First-principles data

With DFT (LDA), we obtain for monoclinic Fe3CoB4 [Pm] a magnetization M of 0.43 μB/atom.

Calculations on tetragonal ZrSi5N8 [I-4] (-0.75% equibiaxial strain in (001)) with DFT (LDA) (remark: doubtful) yield a direction-averaged hole mass mh (harmonic mean) of 1.516 m₀.

Calculations on tetragonal ditantalum silicide [I4/mcm] with DFT-r2SCAN yield a lowest optical phonon frequency at Γ (imaginary shown as negative) of 109.5 cm-1.

With SCAN, we obtain for tetragonal Zr2N2O [I4/mmm] (remark: doubtful) a direction-averaged hole mass mh (harmonic mean) of 0.668 m₀.

Calculations on hexagonal PbCdSSe [P-6m2] with PBE+D3(BJ) yield a formation enthalpy of -0.35 eV/atom.

With DFT-PBE, we obtain for rhombohedral Rb3CuO2 [R-3c] (+1.5% [0001]/[11-20] shear strain) an energy difference ΔE with respect to the unstrained lattice of 0.159 meV atom⁻¹.

With DFT-PBE, we obtain for tetragonal Pb2ZrSnO6 [P4mm] (P4mm-ordered, unlike-pair fraction 33%) a density of 8.196 g/cm^3 and an average nearest-neighbor distance of 2.162 angstrom.

With DFT-PBE, we obtain for a two-dimensional (2D) nanosheet of tungsten diselenide (in-plane εxx = εyy = +3%) (remark: without LO-TO splitting) a highest-frequency Γ mode without LO–TO splitting of 289 cm-1.